Formula; Space group; Case; Method; Mean in-plane stress, positive in tension [GPa]
FePt2Zn; P4/mmm, tetragonal; +2.4% biaxial strain in the (001) plane; SOGGA; 5.700